MACE-MPA-0 (machine-learned potential) predicts that Cd2Zn3Te5 (I-4m2) has a formation energy of -0.5 eV per atom.

vdW-DF2 predicts that K<sub>2</sub>Y<sub>2</sub>Se<sub>3</sub>S (Cm) has a formation energy of -2.0 eV per atom.

PET-OMat-S (machine-learned potential) predicts that Lu<sub>2</sub>PdAg (P4/mmm) has a formation energy of -0.7 eV per atom.

LDA predicts that InGa<sub>3</sub>Sb<sub>4</sub> (R3m) has a formation energy of -0.1 eV per atom.